First-principles data

Compound & Symmetry & System & Theory & Remark & Core-level Li 1s binding-energy shift (relative to Li on Ga's site at charge -2) [eV] \\
\hline
wurtzite gallium nitride & P6_3mc, No. 186 & (Li_Ga + Li_i) complex, charge -1, atom: Li with 5 N at 1.90 to 2.38 Å, 1 Li at 1.92 Å and 4 Ga at 2.32 to 2.54 Å, part of the defect & HSE06 ΔSCF on r2SCAN geometries & such values missed their lab check, which had only other elements & 2.68 \\